Q: What does DFT-HSE06 give for InSnI3 (C2/m, monoclinic)?
A: The calculated bandgap energy is 2.09 eV.

Q: What does WC give for La2C (P4/mmm)?
A: The cell volume per atom is 25.2 Å3/atom.

Task: estimate the HSE12s result for NaRbKAs (F-43m, cubic).
Answer: calculated direct band gap 0.541 eV

Task: estimate the DFT-PBEsol result for NbTiWSi6 (P2).
Answer: formation enthalpy -0.59 eV atom⁻¹

Task: estimate the PET-OMat-S (machine-learned potential) result for BaAuGa2Si (I4mm) (remark: without LO-TO splitting).
Answer: ω_max(Γ) 256 1/cm

Task: estimate the DFT-HSE06 result for Ra2MgSeO6 (Fm-3m, cubic).
Answer: B0 122 GPa

Task: estimate the DFT-PBEsol result for InGa2AsP2 (I-4m2, tetragonal).
Answer: cell volume per atom 22.6 Å3/atom

Task: estimate the DFT-HSE06 result for chalcopyrite cadmium tin diarsenide.
Answer: cell volume per atom 28.3 Å3/atom

Task: estimate the DFT-PBEsol result for PdNiInSn (F-43m, cubic).
Answer: cell volume per atom 16.5 Å3/atom

Task: estimate the DFT-HSE06 result for La3CAs (Pm-3m, cubic) (remark: doubtful: it includes the strain energy of another functional's geometry).
Answer: formation enthalpy -0.56 eV atom⁻¹

Q: What does SevenNet-0 (machine-learned potential) give for MgRuCuSi (F-43m, cubic)?
A: The lowest optical-branch frequency at the BZ center (negative for an imaginary mode) is 116.1 1/cm.

Q: What does DFT-PBEsol give for ZrNi2Cu3 (P6/mmm, hexagonal)?
A: The basal-plane resistivity scaling figure of merit (ρ0λ) is 18.02 10⁻¹⁶ Ω m², the product of resistivity and electron mean free path along the c direction is 7.758 10⁻¹⁶ Ω m², the Voigt-Reuss-Hill Poisson ratio ν_VRH is 0.311, the longitudinal sound velocity vl (polycrystalline) is 5.694 km s⁻¹, the aggregate shear-wave velocity VS is 2.980 km s⁻¹ and the θD from the mean sound velocity is 423.0 K.

Task: estimate the DFT-r2SCAN result for NbMoCu6 (P4/mmm, tetragonal) (in the unit cell of NbMoAl6).
Answer: mean nearest-neighbour distance 2.694 Å and ⟨d⟩ from the Cu site to its 12 NNs 2.793 Å

Task: estimate the DFT-r2SCAN result for In6P4SbAs (Cm, monoclinic) ((010) plane strained biaxially by -3%).
Answer: lowest optical-branch frequency at the BZ center (negative for an imaginary mode) 32.39 1/cm

Task: estimate the DFT-PBEsol result for FeVF6 (Fm-3m, cubic) (in the unit cell of FeNbF6) (remark: doubtful: the cells may be in different spin or electronic states, so their differences needn't come from the stated change).
Answer: lowest optical-branch frequency at the BZ center (negative for an imaginary mode) -815.9 1/cm

Q: What does DFT-r2SCAN give for Li2GeI4 (C2/m, monoclinic)?
A: The mean electronic dielectric constant ε∞ is 5.410 and the isotropically averaged refractive index n(λ → ∞) is 2.326.

Q: What does DFT-r2SCAN give for ordered Cs0.5Rb0.5AuClF2 (Cm, monoclinic) (remark: without LO-TO splitting)?
A: The ω_max(Γ) is 585 1/cm.

Q: What does optB88-vdW give for W2VSi2C5 (P3m1)?
A: The cell volume per atom is 11.7 Å3/atom.

Q: What does DFT-r2SCAN give for MnV3P2 (I4mm, tetragonal)?
A: The formation enthalpy is -0.73 eV atom⁻¹.

Task: estimate the DFT-r2SCAN result for LaNbO4 (lanthanum orthoniobate) (P2/c, monoclinic).
Answer: formation enthalpy -3.42 eV atom⁻¹

Task: estimate the DFT-HSE06 result for ordered Hf0.5Zr0.5GeO4 (Cm, monoclinic) (in the unit cell of HfTiGe2O8) (remark: without LO-TO splitting).
Answer: ω_max(Γ) 861 1/cm

Task: estimate the BEEF-vdW result for Pt7Ni2 (P-31m, trigonal).
Answer: net magnetization 0.42 μB per atom

Q: What does RS-DDH+SOC give for Ba3Lu2Se6 (I4/mmm, tetragonal)?
A: The calculated direct band gap is 2.307 eV.

Task: estimate the DFT (LDA) result for PbZnSSe (P63mc) (at 3 GPa) (remark: without LO-TO splitting).
Answer: ω_max(Γ) 302 1/cm